Calculated properties

| crystal | space group | system | theory | remark | result |
|---|---|---|---|---|---|
| wurtzite GaN | P63mc | Al on Ga's site next to a vacancy of Ga, charge 0, spin 3/2, about Cs symmetry, nucleus: Ga with 4 N at 1.92 to 1.96 Å, 1.92 Å from the atom with the most spin, mean of 2 alike, the higher in isotropic coupling's size of 2 such | HSE06 | the isotropic part lacks core polarization | ⁶⁹Ga isotropic hyperfine coupling -31.6 MHz; dipolar hyperfine coupling T(⁶⁹Ga) (A∥ = A$_{iso}$ + 2T) -0.39 MHz |
| the gas-phase dissociative ionization e⁻ + RhH(CO)4 → RhH(CO)3⁺ + CO + 2 e⁻ | - | - | r²SCAN-D4//ωB97X-D3(BJ) | not checked against measurements | reaction threshold energy from thermochemistry at 0 K 9.64 eV |
| α-cristobalite SiO$_{2}$(101) surface with 4.9 single silanol groups per nm² | - | C atom (in C7H15N2, which has no bond to the surface; bonded to 3 H and C; one of 2 alike) of reacted N,N'-dimethyl-2,4-pentanediimine (enamine) (turned into C7H15N2 (with H from the slab, with no bond to the surface)), coverage 0.61 per nm² | PBEsol ΔSCF on r²SCAN+rVV10 geometries | not checked against measurements; other products may be lower | core-level C 1s binding-energy shift (relative to C bonded to 3 H and C in gaseous Hnacnac, 1.50 Å from its heavy neighbour) 0.41 eV |
| polar Pca2₁ Hf$_{0.5}$Zr$_{0.5}$O$_{2}$ containing La on 6.25% of cation sites together with compensating O-site vacancies on 1.56% of O sites | - | clamped to the polar phase's (001) plane at +2% biaxial strain, in its own lowest orientation, one quasi-random Hf15Zr15La2O63 cell | LDA | not checked against measurements | film energy relative to the polar orthorhombic phase (Pca2_1) film -13.8 meV per formula unit |